| Crystal | Space group | System | Method | Remark | Result |
|---|---|---|---|---|---|
| Ti2Mo3Si4 | P21/c | As substituting for Si (next to 4 Mo, 1 Si and 4 Ti), 1 in 16 | HSE06 | - | energy of substitution 0.57 eV |
| Nb2WMo | P4/mmm, #123 | neutral Nb monovacancy, cell size N_atoms = 32 | r2SCAN | - | average outward displacement of the defect's nearest neighbors -0.051 Å; displacement d_max of the most displaced host atom 0.054 Å |
| TaW2Mo | P4mm, #99 | neutral Mo antisite on the W site (14-fold site), 32 atoms per supercell, pure elements as reference | HSE06 | doubtful: it includes the strain energy of another functional's geometry | E_form -0.12 eV |
| Ag3Cu4 | R-3m, #166 | Mg replacing Ag (next to 12 Ag), 16.7% Mg-doped | vdW-DF2 | - | D(E) averaged from about 0.4 eV below to about 0.4 eV above E_F 0.282 states/eV per atom |
| CeIrAlH2 | P6_3/mmc, #194 | neutral Ce antisite on the Al site, cell size N_atoms = 30 | HSE06 | doubtful | total spin magnetic moment of the cell 7.86 μB |
| Ba3MnGe2O8 | P-3m1 | - | TASK | - | largest local spin magnetic moment μ_spin 4.630 μB |
| In2Ga3Al2Sb7 | Imm2, #44 | neutral Ga monovacancy (site 3 of 3), 28 atoms per supercell, pure elements as reference | PET-OMat-S (machine-learned potential) | - | E_form 2.21 eV |
| Nb8Au | I4/mmm, #139 | (100) facet, 4.8 Å slab | r2SCAN | - | ⟨d_NN⟩ 2.706 Å; film thickness (nucleus to nucleus) 2.990 Å; minimum nearest-neighbour distance 2.665 Å |